triclinic FeCO₅ in #1 was studied in r²SCAN+SOC, where its μ_orb of Fe (spins ∥ [1 −0.34 −0.38]) equals 0.027 Bohr magnetons and its μ_orb of Fe (spins ∥ [0.43 1 −0.28]) equals 0.022 Bohr magnetons.

orthorhombic C₄H₈Cl₃MnN in #36 was studied in r²SCAN+SOC, where its orbital magnetic moment of manganese with spins along the b axis equals 0.005 Bohr magnetons and its manganese orbital moment m_orb for S ∥ a equals 0.005 Bohr magnetons.

Within r²SCAN+SOC, trigonal AlMnVC in #164 is found to have an orbital magnetic moment of manganese with spins along c of 0.018 Bohr magnetons and a manganese orbital moment m_orb for S ∥ a of 0.020 Bohr magnetons.

Within r²SCAN+SOC, La2MgCrO6 in P-1 is found to have a μ_orb of Cr (spins ∥ [0.40 1 −0.19]) of -0.032 Bohr magnetons and a μ_orb of Cr (spins ∥ [1 −0.54 0.36]) of -0.031 Bohr magnetons.

orthorhombic CoMnCr₂ in #47 was studied in r²SCAN+SOC, where its manganese orbital moment m_orb for S ∥ a equals 0.011 Bohr magnetons, its cobalt orbital moment m_orb for S ∥ a equals 0.034 Bohr magnetons, its orbital magnetic moment of manganese with spins along c equals 0.014 Bohr magnetons and its orbital magnetic moment of cobalt with spins along c equals 0.040 Bohr magnetons.

FeNiRhIr in Pmm2 was studied in r²SCAN+SOC, where its orbital magnetic moment of nickel with spins along c equals 0.031 Bohr magnetons.

trigonal IrYLaO₆ in #163 was studied in r²SCAN+SOC, where its orbital magnetic moment of iridium with spins along [102] equals -0.031 Bohr magnetons, its orbital magnetic moment of oxygen with spins along [102] equals 0.010 Bohr magnetons, its orbital magnetic moment of iridium with spins along [120] equals -0.026 Bohr magnetons and its orbital magnetic moment of oxygen with spins along [120] equals 0.011 Bohr magnetons.

orthorhombic Ir₂VTi in #38 was studied in r²SCAN+SOC, where its orbital magnetic moment of iridium with spins along c equals 0.009 Bohr magnetons.

Within r²SCAN+SOC, orthorhombic MnAgRbSe₂ in #67 is found to have an orbital magnetic moment of manganese with spins along c of 0.022 Bohr magnetons and an orbital magnetic moment of manganese with spins along the b axis of 0.015 Bohr magnetons.

tetragonal Ni₅MnTe in #123 was studied in r²SCAN+SOC, where its orbital magnetic moment of manganese with spins along c equals 0.013 Bohr magnetons and its manganese orbital moment m_orb for S ∥ a equals 0.010 Bohr magnetons.

Within r²SCAN+SOC, tetragonal Pt₂PdMn in #139 is found to have an orbital magnetic moment of manganese with spins along c of 0.030 Bohr magnetons, an orbital magnetic moment of palladium with spins along c of -0.016 Bohr magnetons and a manganese orbital moment m_orb for S ∥ a of 0.039 Bohr magnetons.

Within r²SCAN+SOC, hexagonal Ni₅Zr in #191 is found to have a zirconium orbital moment m_orb for S ∥ a of -0.005 Bohr magnetons.

Within r²SCAN+SOC, tetragonal Rh₂NiCo in #119 is found to have an orbital magnetic moment of cobalt with spins along [110] of 0.095 Bohr magnetons and an orbital magnetic moment of nickel with spins along [110] of 0.061 Bohr magnetons.

tetragonal Co₂CaP₂ in #139 was studied in r²SCAN+SOC, where its orbital magnetic moment of cobalt with spins along c equals 0.023 Bohr magnetons and its cobalt orbital moment m_orb for S ∥ a equals 0.012 Bohr magnetons.

Within r²SCAN+SOC, LaCoPN in P4/nmm is found to have an orbital magnetic moment of cobalt with spins along c of 0.021 Bohr magnetons and a cobalt orbital moment m_orb for S ∥ a of 0.009 Bohr magnetons.

tetragonal Co₃Ti₂Mg in #123 was studied in r²SCAN+SOC, where its titanium orbital moment m_orb for S ∥ a equals -0.012 Bohr magnetons.

trigonal Ta₂MnRa₃O₉ in #164 was studied in r²SCAN+SOC, where its μ_orb of Mn (spins ∥ [−0.15 −0.31 1]) equals 0.003 Bohr magnetons.

orthorhombic RuFe₃ in #59 was studied in r²SCAN+SOC, where its ruthenium orbital moment m_orb for S ∥ a equals 0.007 Bohr magnetons.

tetragonal GdOBr (gadolinium oxide bromide) in #129 was studied in r²SCAN+SOC, where its orbital magnetic moment of gadolinium with spins along c equals 0.018 Bohr magnetons and its gadolinium orbital moment m_orb for S ∥ a equals 0.016 Bohr magnetons.

trigonal Mn₂Tl₃LiCl₈ in #164 was studied in r²SCAN+SOC, where its μ_orb of Mn (spins ∥ [0.50 1 −0.78]) equals 0.005 Bohr magnetons and its manganese orbital moment m_orb for S ∥ a equals 0.006 Bohr magnetons.

Within r²SCAN+SOC, rhombohedral Ti₄CrSe₈ in #166 is found to have an orbital magnetic moment of chromium with spins along c of -0.014 Bohr magnetons and a chromium orbital moment m_orb for S ∥ a of -0.002 Bohr magnetons.

tetragonal ZnPd₉V₂ in #123 was studied in r²SCAN+SOC, where its orbital magnetic moment of vanadium with spins along c equals 0.007 Bohr magnetons and its vanadium orbital moment m_orb for S ∥ a equals 0.011 Bohr magnetons.

Rh2NiSb in Pmmn was studied in r²SCAN+SOC, where its orbital magnetic moment of rhodium with spins along c equals 0.010 Bohr magnetons and its rhodium orbital moment m_orb for S ∥ a equals 0.007 Bohr magnetons.

Within r²SCAN+SOC, cubic Ni₂Mn₃Si in #227 is found to have a manganese orbital moment m_orb for S ∥ a of 0.012 Bohr magnetons and an orbital magnetic moment of manganese with spins along the b axis of 0.013 Bohr magnetons.

tetragonal CrSiSe₂F in #123 was studied in r²SCAN+SOC, where its chromium orbital moment m_orb for S ∥ a equals -0.017 Bohr magnetons.

hexagonal MoCrSe₂S₂ in #187 was studied in r²SCAN+SOC, where its orbital magnetic moment of chromium with spins along c equals 0.003 Bohr magnetons and its orbital magnetic moment of chromium with spins along [210] equals 0.014 Bohr magnetons.

Within r²SCAN+SOC, hexagonal Ta₃MnS₆ in #182 is found to have an orbital magnetic moment of manganese with spins along c of 0.014 Bohr magnetons and a manganese orbital moment m_orb for S ∥ a of 0.021 Bohr magnetons.

Within r²SCAN+SOC, rhombohedral Rh₃FeZn₂O₈ in #166 is found to have a μ_orb of Fe (spins ∥ [−0.10 0.10 1]) of 0.025 Bohr magnetons, a μ_orb of Rh (spins ∥ [−0.10 0.10 1]) of -0.004 Bohr magnetons and an orbital magnetic moment of iron with spins along [110] of 0.015 Bohr magnetons.

orthorhombic SnCrZnS₄ in #74 was studied in r²SCAN+SOC, where its orbital magnetic moment of chromium with spins along c equals -0.017 Bohr magnetons and its chromium orbital moment m_orb for S ∥ a equals -0.017 Bohr magnetons.

monoclinic IrCrI₆ in #5 was studied in r²SCAN+SOC, where its μ_orb of Cr (spins ∥ [0.30 0 1]) equals 0.057 Bohr magnetons.

rhombohedral RuCo₂Sc₄ in #166 was studied in r²SCAN+SOC, where its orbital magnetic moment of cobalt with spins along c equals 0.042 Bohr magnetons and its cobalt orbital moment m_orb for S ∥ a equals 0.036 Bohr magnetons.

Within r²SCAN+SOC, tetragonal FeNbTa in #107 is found to have an orbital magnetic moment of niobium with spins along c of -0.039 Bohr magnetons and a niobium orbital moment m_orb for S ∥ a of -0.043 Bohr magnetons.